DFT results

Q: What does HSE06 hybrid DFT give for the O(i)–Si(In) pair in c-indium oxide (q = +2, S = 1/2, 6-fold coordinated In site with a mean O–In distance of 2.19 Å, approximate C1 symmetry)?
A: The summed spin population Σρ(In) is 0.00 electrons, the summed spin population Σρ(O) is 1.01 electrons and the summed spin population Σρ(Si) is -0.01 electrons.